Computed values

Crystal  Method  Mixing enthalpy (reference states: Ni and Fe, both in space group Fm-3m) [meV atom⁻¹]
L12 Fe3Ni  SevenNet-0 (machine-learned potential)  -60.40